Relaxed structures from a DFT study of these cases:
- tetrakis(dimethylamido)hafnium adsorbed on a full inhibitor layer of (diethylamino)trimethylsilane (bound by SiMe3(NEt2) → SiC7H18N* + ½ H2; 1.9 per nm²) on bare Ru(0001)
- the reaction Hf(NMe2)4 → C8H23HfN4* + H* (by C-H scission; Hf(NMe2)4 = tetrakis(dimethylamido)hafnium) at a full inhibitor layer of (diethylamino)trimethylsilane (bound by SiMe3(NEt2) → SiC7H18N* + ½ H2; 1.9 per nm²) on bare Ru(0001)
- the reaction [C7H18NSi]* + Hf(NMe2)4 → NMe2* + [C7H18NSi]Hf(NMe2)3* (Hf(NMe2)4 = tetrakis(dimethylamido)hafnium) at a full inhibitor layer of (diethylamino)trimethylsilane (bound by SiMe3(NEt2) → SiC7H18N* + ½ H2; 1.9 per nm²) on bare Ru(0001)
- the reaction Hf(NMe2)4 → Hf(NMe2)3* + NMe2* (Hf(NMe2)4 = tetrakis(dimethylamido)hafnium) at a full inhibitor layer of (diethylamino)trimethylsilane (bound by SiMe3(NEt2) → SiC7H18N* + ½ H2; 1.9 per nm²) on bare Ru(0001)
- tetrakis(dimethylamido)hafnium adsorbed on a full inhibitor layer of (diethylamino)trimethylsilane (bound by SiMe3(NEt2) → SiC7H18N* + ½ H2; 1.9 per nm²), less one molecule per cell, on bare Ru(0001)
- the reaction Hf(NMe2)4 → C8H23HfN4* + H* (by C-H scission; Hf(NMe2)4 = tetrakis(dimethylamido)hafnium) at a full inhibitor layer of (diethylamino)trimethylsilane (bound by SiMe3(NEt2) → SiC7H18N* + ½ H2; 1.9 per nm²), less one molecule per cell, on bare Ru(0001)

They can include metastable forms and reference structures, such as a clean host or a free molecule. Learned potentials proposed many of the starting structures, and made any amorphous part.

A slab (C29H78HfN7Ru100Si3), relaxed in r2SCAN+rVV10 with the first 50 atoms held:
218
Lattice="13.485 0 0 -6.7425 11.6784 0 0 0 30" pbc="T T F"
Ru 0 1.557 6
Ru 2.697 1.557 6
Ru 5.394 1.557 6
Ru 8.091 1.557 6
Ru 10.788 1.557 6
Ru -1.349 3.893 6
Ru 1.348 3.893 6
Ru 4.045 3.893 6
Ru 6.742 3.893 6
Ru 9.439 3.893 6
Ru -2.697 6.229 6
Ru 0 6.229 6
Ru 2.697 6.229 6
Ru 5.394 6.229 6
Ru 8.091 6.229 6
Ru -4.046 8.564 6
Ru -1.349 8.564 6
Ru 1.348 8.564 6
Ru 4.045 8.564 6
Ru 6.742 8.564 6
Ru -5.394 10.9 6
Ru -2.697 10.9 6
Ru 0 10.9 6
Ru 2.697 10.9 6
Ru 5.394 10.9 6
Ru 1.348 0.779 8.126
Ru 4.045 0.779 8.126
Ru 6.742 0.779 8.126
Ru 9.439 0.779 8.126
Ru 12.136 0.779 8.126
Ru 0 3.114 8.126
Ru 2.697 3.114 8.126
Ru 5.394 3.114 8.126
Ru 8.091 3.114 8.126
Ru 10.788 3.114 8.126
Ru -1.349 5.45 8.126
Ru 1.348 5.45 8.126
Ru 4.045 5.45 8.126
Ru 6.742 5.45 8.126
Ru 9.439 5.45 8.126
Ru -2.697 7.786 8.126
Ru 0 7.786 8.126
Ru 2.697 7.786 8.126
Ru 5.394 7.786 8.126
Ru 8.091 7.786 8.126
Ru -4.046 10.121 8.126
Ru -1.349 10.121 8.126
Ru 1.348 10.121 8.126
Ru 4.045 10.121 8.126
Ru 6.742 10.121 8.126
Ru -1.344 3.888 10.249
Ru 4.041 3.884 10.244
Ru 6.741 3.897 10.247
Ru 2.685 6.228 10.245
Ru 5.409 6.219 10.239
Ru 8.091 6.226 10.238
Ru -1.35 8.562 10.246
Ru 1.342 8.565 10.222
Ru -0.006 1.553 10.256
Ru 2.694 1.56 10.25
Ru 5.396 1.552 10.252
Ru 8.085 1.569 10.253
Ru 10.798 1.555 10.251
Ru 1.346 3.905 10.269
Ru 9.428 3.891 10.26
Ru -2.695 6.231 10.251
Ru 0.01 6.23 10.255
Ru -4.04 8.566 10.261
Ru 4.033 8.574 10.25
Ru 6.762 8.561 10.252
Ru -5.384 10.893 10.267
Ru -2.699 10.904 10.26
Ru 0.003 10.901 10.261
Ru 2.7 10.898 10.254
Ru 5.4 10.912 10.262
Ru 6.754 0.735 12.291
Ru 1.365 0.809 12.294
Ru 4.043 0.791 12.287
Ru 9.412 0.754 12.284
Ru 0.011 3.126 12.293
Ru 2.687 3.092 12.288
Ru 5.388 3.102 12.311
Ru 10.798 3.159 12.283
Ru -1.353 5.446 12.298
Ru 4.051 5.458 12.287
Ru 6.78 5.45 12.29
Ru 9.459 5.471 12.287
Ru -2.664 7.752 12.291
Ru -0.009 7.8 12.285
Ru 2.735 7.76 12.336
Ru 5.378 7.779 12.274
Ru -1.306 10.133 12.296
Ru 1.36 10.11 12.298
Ru 4.018 10.131 12.288
Ru 6.746 10.076 12.313
Ru 12.101 0.802 12.41
Ru 8.102 3.127 12.378
Ru 1.31 5.455 12.369
Ru 8.073 7.819 12.366
Ru -3.96 10.126 12.393
C 3.816 6.942 14.031
H 4.124 5.835 14.169
C 7.349 8.702 14.208
H 1.028 0.17 14.315
H 4.969 3.408 14.315
H 6.941 9.765 14.273
H 4.706 7.485 14.418
N 11.871 0.838 14.483
C 8.507 2.931 14.508
H -1.878 8.96 14.646
H 5.426 1.71 14.728
H 8.849 1.897 14.675
H -1.132 2.862 14.74
H 6.558 8.089 14.661
H 1.439 3.588 14.773
H 9.349 3.597 14.763
H 7.158 5.677 14.827
H 4.526 10.513 14.762
H 3.495 0.469 14.886
H -0.392 6.651 14.91
N -3.627 10.104 14.922
H -1.609 10.671 14.885
H -2.773 7.163 15.039
H 0.706 8.721 14.998
C 5.414 2.74 15.094
H 2.996 4.3 15.064
N 1.417 5.648 15.126
H 9.178 6.347 15.055
H -0.548 4.952 15.231
H 2.277 9.435 15.227
C -2.203 9.818 15.244
C 1.43 0.28 15.338
C 12.023 1.968 15.288
C 4.63 11.467 15.297
H 7.282 0.366 15.377
C 1.961 4.313 15.418
Si 2.524 7.012 15.376
Si -4.72 8.753 15.398
C -3.899 11.461 15.449
C 0.017 5.845 15.532
C -3.746 7.149 15.536
H 1.4 1.338 15.6
Si 7.094 3.358 15.641
C 1.623 8.632 15.585
H 10.368 0.03 15.721
H 11.049 2.274 15.799
C 6.91 5.219 15.798
H 4.676 2.793 15.904
H 5.884 5.51 16.028
H -6.006 11.415 15.983
H -0.662 1.807 16.098
H 5.318 11.255 16.174
C 7.257 0.222 16.463
H -3.59 11.521 16.504
H 7.566 5.658 16.552
H -3.597 6.881 16.588
H 1.403 8.807 16.643
H 9.011 1.432 16.722
C -1.898 9.552 16.717
H 0.927 10.912 16.663
H 6.213 0.214 16.779
H -0.834 9.342 16.826
H 2.557 2.926 16.94
C 1.916 3.809 16.859
H -2.29 4.175 17.023
H 4.008 5.862 17.05
C -0.24 6.176 17.003
C 3.485 6.817 16.991
H 4.249 7.6 17.041
H -1.287 6.461 17.124
H -2.443 8.686 17.092
C 8.06 9.042 17.138
H 7.15 9.647 17.126
C 8.028 1.31 17.199
N 7.376 2.616 17.237
H 0.91 3.503 17.152
H 0.365 7.023 17.33
H -2.128 10.403 17.361
H 3.026 10.647 17.412
H 9.514 4.449 17.506
H 2.275 4.548 17.576
H 7.786 8.07 17.56
H -0.037 5.341 17.674
H 5.213 4.412 17.759
H -4.713 9.508 17.826
Hf 11.57 1.4 17.857
H 5.461 1.96 17.938
C 10.512 4.189 17.881
H 2.85 6.909 17.878
H 0.557 0 18.218
H 8.22 0.995 18.233
C 6.309 2.604 18.237
H 1.761 1.281 18.424
C 3.347 10.446 18.435
H 3.796 9.444 18.451
N 10.482 2.906 18.563
C 5.768 3.977 18.587
H -2.627 4.988 18.552
C 0.83 0.863 18.833
H 6.576 4.666 18.845
N -0.236 1.85 18.859
N 4.288 11.446 18.91
H 6.717 2.143 19.148
H 2.443 10.415 19.062
H 5.086 3.904 19.437
H 8.62 3.259 19.465
H 1.012 3.425 19.506
C 9.636 2.949 19.737
H -0.73 3.681 19.745
H 1.044 0.485 19.843
C 0.064 2.935 19.768
H 9.589 1.967 20.21
H 5.285 10.133 20.235
C 4.765 11.102 20.238
H 10.025 3.668 20.471
H 12.191 0.184 20.613
H 0.165 2.566 20.8
H 3.926 11.019 20.944

A slab (C29H78HfN7Ru100Si3), relaxed in r2SCAN+rVV10 with the first 50 atoms held:
218
Lattice="13.485 0 0 -6.7425 11.6784 0 0 0 30" pbc="T T F"
Ru 0 1.557 6
Ru 2.697 1.557 6
Ru 5.394 1.557 6
Ru 8.091 1.557 6
Ru 10.788 1.557 6
Ru -1.349 3.893 6
Ru 1.348 3.893 6
Ru 4.045 3.893 6
Ru 6.742 3.893 6
Ru 9.439 3.893 6
Ru -2.697 6.229 6
Ru 0 6.229 6
Ru 2.697 6.229 6
Ru 5.394 6.229 6
Ru 8.091 6.229 6
Ru -4.046 8.564 6
Ru -1.349 8.564 6
Ru 1.348 8.564 6
Ru 4.045 8.564 6
Ru 6.742 8.564 6
Ru -5.394 10.9 6
Ru -2.697 10.9 6
Ru 0 10.9 6
Ru 2.697 10.9 6
Ru 5.394 10.9 6
Ru 1.348 0.779 8.126
Ru 4.045 0.779 8.126
Ru 6.742 0.779 8.126
Ru 9.439 0.779 8.126
Ru 12.136 0.779 8.126
Ru 0 3.114 8.126
Ru 2.697 3.114 8.126
Ru 5.394 3.114 8.126
Ru 8.091 3.114 8.126
Ru 10.788 3.114 8.126
Ru -1.349 5.45 8.126
Ru 1.348 5.45 8.126
Ru 4.045 5.45 8.126
Ru 6.742 5.45 8.126
Ru 9.439 5.45 8.126
Ru -2.697 7.786 8.126
Ru 0 7.786 8.126
Ru 2.697 7.786 8.126
Ru 5.394 7.786 8.126
Ru 8.091 7.786 8.126
Ru -4.046 10.121 8.126
Ru -1.349 10.121 8.126
Ru 1.348 10.121 8.126
Ru 4.045 10.121 8.126
Ru 6.742 10.121 8.126
Ru 0.008 1.554 10.243
Ru 10.794 1.557 10.238
Ru -1.343 3.891 10.241
Ru 4.042 3.888 10.243
Ru 9.436 3.895 10.243
Ru -2.698 6.232 10.245
Ru 2.68 6.227 10.249
Ru 5.397 6.218 10.242
Ru 8.095 6.226 10.242
Ru 1.345 8.574 10.228
Ru 6.757 8.556 10.242
Ru 5.407 10.907 10.249
Ru 5.397 1.548 10.263
Ru 2.695 1.555 10.255
Ru 8.098 1.563 10.268
Ru 1.34 3.906 10.26
Ru 6.749 3.888 10.257
Ru 0.007 6.234 10.251
Ru -4.041 8.565 10.255
Ru -1.354 8.564 10.256
Ru 4.031 8.556 10.254
Ru -5.387 10.898 10.262
Ru -2.703 10.902 10.259
Ru -0.002 10.902 10.274
Ru 2.682 10.907 10.251
Ru 1.347 0.813 12.287
Ru 4.034 0.797 12.296
Ru 6.772 0.782 12.349
Ru 12.115 0.78 12.347
Ru 0.001 3.112 12.293
Ru 2.687 3.081 12.294
Ru 5.351 3.12 12.281
Ru 10.797 3.172 12.278
Ru 1.287 5.449 12.345
Ru 6.77 5.426 12.299
Ru 9.442 5.438 12.29
Ru -1.36 5.451 12.292
Ru 4.031 5.451 12.302
Ru -2.67 7.757 12.291
Ru -0.007 7.81 12.289
Ru 5.393 7.78 12.268
Ru 8.074 7.809 12.344
Ru -1.328 10.116 12.303
Ru 1.346 10.088 12.305
Ru 4.026 10.095 12.258
Ru 6.751 10.082 12.315
Ru 9.526 0.78 12.36
Ru 8.044 3.102 12.383
Ru 2.72 7.749 12.351
Ru -4.004 10.143 12.384
N 10.941 0.764 14.145
C 3.663 6.885 14.1
H 3.956 5.773 14.205
C 7.227 8.616 14.168
H 6.896 1.168 14.3
C 7.498 2.143 14.282
H 6.815 9.676 14.254
H 4.153 10.322 14.427
H 11.177 2.857 14.494
H 4.552 7.414 14.492
H 0.422 0.043 14.641
H 8.487 1.833 14.64
H 6.191 5.338 14.561
H 6.433 7.987 14.597
H -2.007 9.248 14.669
H 2.838 0.548 14.804
H 4.291 2.761 14.822
H 1.125 3.603 14.773
H 9.318 6.338 14.873
H -0.581 6.641 14.916
H -2.727 7.305 14.922
C 11.071 1.892 15.02
N -3.886 10.144 14.986
H -1.959 10.963 14.985
C 4.093 11.277 14.983
H 2.721 4.203 15.12
N 1.223 5.64 15.224
H 0.575 8.639 15.168
H 2.152 9.364 15.219
H -0.739 4.958 15.315
C -2.438 10.028 15.307
H 7.742 5.338 15.428
C -3.698 7.169 15.406
Si -4.832 8.661 15.351
C 1.682 4.27 15.454
C 6.709 4.997 15.474
Si 2.392 6.938 15.464
C -4.312 11.47 15.494
C 0.939 0.066 15.612
H 12.047 1.799 15.604
Si 6.644 3.133 15.619
C -0.18 5.867 15.581
H 3.162 11.272 15.565
C 1.537 8.59 15.684
H 4.951 11.232 15.715
H 10.26 1.976 15.757
C 4.848 2.606 15.754
H 0.85 1.104 15.982
H 4.788 1.539 15.988
H 6.214 5.494 16.315
H -6.293 11.01 16.276
H -3.529 6.859 16.443
H -3.849 11.647 16.469
H 6.576 0.15 16.579
H 4.34 3.156 16.552
H 8.739 1.266 16.743
H 1.395 8.84 16.741
C -2.106 9.732 16.766
H 2.078 2.747 16.914
C 1.571 3.716 16.869
H -1.024 9.655 16.875
H -1.738 3.616 17.015
H 3.874 5.649 17.021
C -0.446 6.264 17.035
C 3.379 6.624 17.052
H 4.173 7.375 17.146
C 7.915 8.636 17.103
H -2.535 8.783 17.09
N 7.408 2.809 17.173
H 0.529 3.56 17.163
H -1.521 6.358 17.203
H 7.539 7.615 17.242
H 0.004 7.23 17.262
H 7.06 9.296 17.265
H -2.447 10.515 17.449
C 7.983 1.514 17.495
C 6.992 0.357 17.567
H 2.028 4.367 17.615
H 10.101 3.57 17.654
H -0.054 5.539 17.748
H 3.367 11.276 17.726
Hf 12.653 0.784 17.751
C 11.159 3.462 17.924
H -4.834 8.811 17.893
H 3.678 9.542 17.886
H 0.736 11.12 17.918
H 5.88 3.976 18.034
H 2.763 6.668 17.955
H 6.165 0.582 18.246
H 8.033 5.279 18.165
C 6.822 3.497 18.324
H -4.983 11.068 18.287
H 8.522 1.594 18.445
C 3.816 10.516 18.371
N 11.426 2.16 18.519
H 2.832 0.761 18.617
H -2.065 4.269 18.622
N 5.222 10.804 18.623
C 1.908 0.256 18.935
N 0.774 1.161 18.888
C 7.729 4.563 18.932
H 6.547 2.765 19.096
H 5.697 8.873 19.322
H 3.246 10.515 19.31
H 8.634 4.125 19.355
H 1.898 2.801 19.584
C 5.775 9.924 19.631
H 0.142 2.974 19.741
H 7.212 5.105 19.729
C 10.846 2.047 19.846
H 9.765 2.231 19.835
C 0.966 2.265 19.81
H 6.827 10.145 19.804
H -4.672 11.559 19.955
H 11.022 1.053 20.259
H 11.293 2.784 20.528
H 5.236 10.032 20.582
H 1.035 1.906 20.847

A slab (C21H54N3Ru100Si3), relaxed in r2SCAN+rVV10 with the first 50 atoms held:
181
Lattice="13.485 0 0 -6.7425 11.6784 0 0 0 25" pbc="T T F"
Ru 0 1.557 6
Ru 2.697 1.557 6
Ru 5.394 1.557 6
Ru 8.091 1.557 6
Ru 10.788 1.557 6
Ru -1.349 3.893 6
Ru 1.348 3.893 6
Ru 4.045 3.893 6
Ru 6.742 3.893 6
Ru 9.439 3.893 6
Ru -2.697 6.229 6
Ru 0 6.229 6
Ru 2.697 6.229 6
Ru 5.394 6.229 6
Ru 8.091 6.229 6
Ru -4.046 8.564 6
Ru -1.349 8.564 6
Ru 1.348 8.564 6
Ru 4.045 8.564 6
Ru 6.742 8.564 6
Ru -5.394 10.9 6
Ru -2.697 10.9 6
Ru 0 10.9 6
Ru 2.697 10.9 6
Ru 5.394 10.9 6
Ru 1.348 0.779 8.126
Ru 4.045 0.779 8.126
Ru 6.742 0.779 8.126
Ru 9.439 0.779 8.126
Ru 12.136 0.779 8.126
Ru 0 3.114 8.126
Ru 2.697 3.114 8.126
Ru 5.394 3.114 8.126
Ru 8.091 3.114 8.126
Ru 10.788 3.114 8.126
Ru -1.349 5.45 8.126
Ru 1.348 5.45 8.126
Ru 4.045 5.45 8.126
Ru 6.742 5.45 8.126
Ru 9.439 5.45 8.126
Ru -2.697 7.786 8.126
Ru 0 7.786 8.126
Ru 2.697 7.786 8.126
Ru 5.394 7.786 8.126
Ru 8.091 7.786 8.126
Ru -4.046 10.121 8.126
Ru -1.349 10.121 8.126
Ru 1.348 10.121 8.126
Ru 4.045 10.121 8.126
Ru 6.742 10.121 8.126
Ru 8.093 1.57 10.22
Ru -1.34 3.892 10.247
Ru 4.044 3.887 10.241
Ru 6.748 3.892 10.241
Ru 9.437 3.894 10.249
Ru 2.682 6.227 10.248
Ru 5.407 6.221 10.242
Ru 8.1 6.229 10.242
Ru 1.344 8.569 10.221
Ru 6.765 8.561 10.25
Ru 5.399 10.902 10.25
Ru 0 1.562 10.253
Ru 2.696 1.556 10.265
Ru 5.394 1.555 10.262
Ru 10.789 1.555 10.263
Ru 1.344 3.905 10.258
Ru -2.694 6.226 10.256
Ru 0.014 6.23 10.264
Ru -4.042 8.568 10.261
Ru -1.349 8.563 10.257
Ru 4.034 8.57 10.25
Ru -5.384 10.892 10.274
Ru -2.703 10.901 10.253
Ru 0.002 10.904 10.262
Ru 2.702 10.901 10.256
Ru 1.342 0.808 12.3
Ru 4.056 0.813 12.296
Ru 6.751 0.787 12.324
Ru 9.45 0.777 12.339
Ru 12.13 0.782 12.295
Ru -0.019 3.098 12.295
Ru 2.711 3.089 12.297
Ru 5.364 3.125 12.29
Ru 10.824 3.136 12.3
Ru 6.786 5.412 12.291
Ru 9.442 5.441 12.294
Ru -1.359 5.454 12.299
Ru 4.079 5.453 12.288
Ru -2.67 7.748 12.288
Ru -0.004 7.807 12.287
Ru 2.738 7.765 12.332
Ru 5.374 7.79 12.273
Ru -1.312 10.121 12.296
Ru 1.371 10.077 12.289
Ru 6.731 10.08 12.324
Ru 4.035 10.161 12.293
Ru 8.087 3.117 12.375
Ru 1.328 5.449 12.394
Ru 8.083 7.812 12.364
Ru -3.978 10.139 12.401
C 8.044 1.702 13.994
C 3.805 6.95 14.032
H 7.174 0.938 14.151
H 4.191 5.87 14.167
C 7.321 8.67 14.201
H 0.876 0.215 14.264
H 8.966 1.07 14.262
H 6.839 9.704 14.272
H 4.636 7.548 14.458
H 1.675 3.398 14.567
H 6.562 8.01 14.645
H -1.983 8.989 14.648
H -1.699 10.732 14.604
H 10.32 2.945 14.659
H -0.48 6.222 14.72
H -3.025 7.018 14.8
N -3.708 10.172 14.847
H 3.358 0.555 14.908
H 3.162 4.24 14.947
H 7.351 4.984 14.936
N 1.45 5.45 14.925
H 0.493 8.432 15.007
H 5.828 4.114 15.148
H -0.408 4.517 15.087
C -2.264 9.933 15.125
C 2.111 4.157 15.243
H 2.012 9.289 15.16
C 1.273 0.288 15.296
Si 2.454 6.888 15.326
H -0.98 2.296 15.411
C 0.031 5.484 15.355
Si -4.751 8.796 15.393
C -4.039 11.506 15.417
H 1.198 1.328 15.607
Si 7.754 2.611 15.645
C 6.834 4.248 15.562
H 9.016 6.386 15.554
C -3.76 7.221 15.586
C 1.44 8.441 15.553
C 10.515 3.038 15.74
H 10.814 4.089 15.878
H -6.167 11.384 15.9
H 11.372 1.068 15.973
H 5.713 1.316 16.028
C 11.671 2.113 16.095
N 9.279 2.736 16.445
H -3.773 11.521 16.481
C 6.614 1.488 16.629
H 6.739 4.652 16.578
H -3.259 7.192 16.558
H 1.247 8.619 16.615
H -0.759 9.687 16.616
C -1.828 9.903 16.587
H 2.698 2.749 16.732
C 2.032 3.614 16.668
H 7.074 0.517 16.827
C -0.27 5.82 16.814
H 1.027 3.274 16.919
H 4.062 5.812 16.936
H -1.355 5.869 16.931
C 3.376 6.662 16.953
H 12.024 2.259 17.12
H 0.126 6.797 17.094
H 3.983 7.561 17.109
H -2.339 9.12 17.149
C 8.071 9.091 17.137
H -1.974 10.854 17.097
H 7.256 9.813 17.2
H 2.354 4.336 17.417
H 0.11 5.083 17.518
H 7.68 8.133 17.497
H 6.291 1.921 17.579
H 2.715 6.562 17.818
H -4.633 9.401 17.836
C 9.33 2.902 17.892
H 8.903 5.031 17.939
H 10.622 4.649 18.069
H 10.079 2.222 18.318
H 8.37 2.583 18.304
C 9.622 4.325 18.363
H 9.563 4.384 19.452

A slab (C22H60HfN6Ru100Si2), relaxed in r2SCAN+rVV10 with the first 50 atoms held:
191
Lattice="13.485 0 0 -6.7425 11.6784 0 0 0 27.5" pbc="T T F"
Ru 0 1.557 6
Ru 2.697 1.557 6
Ru 5.394 1.557 6
Ru 8.091 1.557 6
Ru 10.788 1.557 6
Ru -1.349 3.893 6
Ru 1.348 3.893 6
Ru 4.045 3.893 6
Ru 6.742 3.893 6
Ru 9.439 3.893 6
Ru -2.697 6.229 6
Ru 0 6.229 6
Ru 2.697 6.229 6
Ru 5.394 6.229 6
Ru 8.091 6.229 6
Ru -4.046 8.564 6
Ru -1.349 8.564 6
Ru 1.348 8.564 6
Ru 4.045 8.564 6
Ru 6.742 8.564 6
Ru -5.394 10.9 6
Ru -2.697 10.9 6
Ru 0 10.9 6
Ru 2.697 10.9 6
Ru 5.394 10.9 6
Ru 1.348 0.779 8.126
Ru 4.045 0.779 8.126
Ru 6.742 0.779 8.126
Ru 9.439 0.779 8.126
Ru 12.136 0.779 8.126
Ru 0 3.114 8.126
Ru 2.697 3.114 8.126
Ru 5.394 3.114 8.126
Ru 8.091 3.114 8.126
Ru 10.788 3.114 8.126
Ru -1.349 5.45 8.126
Ru 1.348 5.45 8.126
Ru 4.045 5.45 8.126
Ru 6.742 5.45 8.126
Ru 9.439 5.45 8.126
Ru -2.697 7.786 8.126
Ru 0 7.786 8.126
Ru 2.697 7.786 8.126
Ru 5.394 7.786 8.126
Ru 8.091 7.786 8.126
Ru -4.046 10.121 8.126
Ru -1.349 10.121 8.126
Ru 1.348 10.121 8.126
Ru 4.045 10.121 8.126
Ru 6.742 10.121 8.126
Ru 5.409 1.561 10.245
Ru -1.352 3.893 10.237
Ru 4.044 3.895 10.249
Ru 9.438 3.876 10.241
Ru 5.387 6.227 10.246
Ru 8.089 6.231 10.238
Ru -4.048 8.567 10.246
Ru 1.348 8.569 10.248
Ru 4.029 8.556 10.25
Ru 6.76 8.575 10.247
Ru -5.388 10.907 10.221
Ru -2.69 10.897 10.246
Ru 0.003 1.55 10.26
Ru 2.688 1.559 10.255
Ru 8.089 1.559 10.3
Ru 10.767 1.555 10.258
Ru 1.346 3.898 10.252
Ru 6.748 3.873 10.254
Ru -2.69 6.233 10.25
Ru 0.007 6.221 10.256
Ru 2.679 6.234 10.263
Ru -1.354 8.564 10.255
Ru 0.011 10.91 10.257
Ru 2.684 10.91 10.278
Ru 5.41 10.899 10.251
Ru 1.322 0.772 12.292
Ru 4.012 0.789 12.275
Ru 12.157 0.802 12.29
Ru -0.022 3.082 12.28
Ru 2.696 3.095 12.286
Ru 5.377 3.136 12.279
Ru 10.818 3.114 12.275
Ru -1.371 5.447 12.275
Ru 4.058 5.43 12.273
Ru 6.713 5.471 12.271
Ru 9.466 5.48 12.282
Ru -2.698 7.783 12.292
Ru -0.016 7.79 12.297
Ru 5.437 7.796 12.288
Ru 8.129 7.77 12.288
Ru -4.052 10.113 12.304
Ru -1.354 10.088 12.282
Ru 1.342 10.106 12.291
Ru 4.075 10.111 12.283
Ru 8.086 3.24 12.442
Ru 1.335 5.404 12.388
Ru 2.683 7.761 12.369
Ru 6.735 10.094 12.382
Ru 6.644 0.734 12.456
Ru 9.502 0.731 12.453
H 5.477 8.175 14.133
C 5.729 9.305 14.101
H 4.729 9.782 14.283
H 4.038 0.686 14.368
H 2.392 3.32 14.442
H 9.303 5.547 14.428
H -0.303 8.207 14.45
H -4.21 10.323 14.383
C 2.875 7.47 14.487
H -1.466 10.283 14.52
N 6.144 0.546 14.633
N 8.127 3.773 14.596
H -0.772 4.852 14.567
H 6.779 5.415 14.608
N 9.756 0.578 14.671
H 4.857 2.228 14.743
H 3.758 6.841 14.688
H 2.184 10.312 14.743
H 11.872 0.662 14.788
Hf 7.96 1.666 14.78
H 0.074 3.34 14.836
H 10.222 4.054 14.768
H 11.068 2.224 14.85
H 3.349 4.731 14.908
N 1.283 5.045 14.889
H 3.126 8.44 14.929
H 0.268 10.316 14.899
C 4.871 1.158 14.956
H 6.038 3.853 14.95
C 9.283 4.569 14.976
H -3.78 8.001 15.038
C 6.942 4.442 15.12
C -0.667 10.837 15.071
H 0.686 0.132 15.182
C 10.979 1.187 15.181
C 2.441 4.173 15.161
C -0.001 4.381 15.197
H 2.258 0.867 15.326
H -1.023 6.926 15.398
C -0.165 7.598 15.362
C 2.781 10.981 15.369
Si 1.495 6.738 15.452
C -4.445 10.405 15.494
H 3.722 10.473 15.575
C 1.635 0.066 15.722
H 8.386 7.183 15.847
Si 6.534 9.222 15.85
H 6.13 6.74 15.94
C -4.426 8.037 15.933
N -5.214 9.267 15.909
H 4.594 0.988 16.007
H 9.243 4.847 16.04
H -3.46 10.38 15.976
H -0.932 10.763 16.137
H 7.053 4.631 16.197
H -0.253 8.296 16.201
H 11.016 1.146 16.277
H 2.278 11.145 16.334
H 3.558 3.081 16.625
C 2.578 3.558 16.553
C -0.512 4.395 16.638
C 5.998 7.593 16.602
H 1.829 2.788 16.729
H -1.471 3.87 16.664
H 1.46 0.246 16.785
H 4.929 7.666 16.824
H 5.891 11.516 16.806
N 7.844 1.77 16.878
H 9.646 2.872 16.916
H -0.69 5.412 16.991
C 5.859 10.469 17.086
H -3.024 6.953 17.177
C -3.585 7.892 17.196
H 0.154 3.906 17.345
H 2.51 4.301 17.346
C 1.989 6.821 17.275
H -2.86 8.704 17.292
H 6.097 0.697 17.351
H 4.83 10.216 17.353
H 2.983 6.41 17.46
H 6.523 7.392 17.54
H 2.029 7.882 17.547
C 8.885 2.479 17.593
C 6.91 1.231 17.838
H 1.285 6.339 17.958
H 6.464 10.347 17.99
H -4.22 7.9 18.084
H 8.486 3.334 18.168
H 9.403 1.827 18.316
H 7.396 0.529 18.537
H 6.46 2.025 18.458
